Compound	Space group	Method	Remark	Energy relative to the composition-weighted average of NiAl and NiGe in their Pm-3m forms [meV per atom]
Ni2AlGe	#123	r2SCAN-L	doubtful: the cell and its end members may not have kept one structure	-7.490